{"formula": "La6CN2(110) surface", "sg": "P-1", "case": "9.2 Å thin film", "xc": "OFR2", "density of states within about 0.2 eV of the Fermi level [states/eV per atom]": 0.979}
{"formula": "Mg2LaCo9", "sg": "C2/m", "xc": "GGA-PBEsol", "lattice constant a [Å]": 8.408, "lattice constant b [Å]": 4.854, "lattice constant c [Å]": 8.289}
{"formula": "RbKAuSb", "sg": "P2_1/m", "case": "neutral vacancy on the Rb sublattice, periodic cell with 32 atoms", "xc": "LDA", "remark": "doubtful: the moment doesn't fit the electron count, so bands are partly filled on this k-mesh", "computed widest gap near the Fermi level [eV]": 0.810, "computed gap between filled and empty levels [eV]": 0.000}
{"formula": "GaAlSb2", "sg": "Pmm2", "case": "neutral vacancy on the Al sublattice (site 1 of 3), periodic cell with 24 atoms", "xc": "r²SCAN", "mean outward shift of the defect site's first shell of neighbours [Å]": -0.208, "largest shift of a host atom [Å]": 0.216}
{"formula": "Tl2MnGeCl6", "sg": "R-3", "xc": "HISS", "remark": "not the ground state; doubtful", "electron effective mass [electron masses]": 0.59}
{"formula": "Cd6NiPtAu4", "sg": "I4/mmm", "xc": "optB88-vdW", "computed band gap [eV]": 0.00}
{"formula": "Rb2PoCl6", "sg": "I4/m", "case": "(101) surface, 6.0 Å film", "xc": "BEEF-vdW", "remark": "doubtful: it includes the strain energy of another functional's geometry", "surface energy [J/m²]": 0.12}
{"formula": "InCrS3", "case": "two-dimensional crystal", "xc": "HSE", "electron affinity [eV]": 4.71}